Computed values

## TiZrSe4 (P2/m), 2D sheet, 1 monolayer
PBE+D3(BJ) results
mean distance to the nearest neighbour: 2.593 Å
height between the outermost atoms: 3.216 Å
lattice constant a: 3.623 Å
lattice constant b: 6.276 Å

## Pb3S2Se (Immm), (001) surface, 19.0 Å film
PBEsol results
mean distance to the nearest neighbour: 2.861 Å
distance between the film's outermost nuclei: 16.81 Å
shortest distance between two atoms: 2.781 Å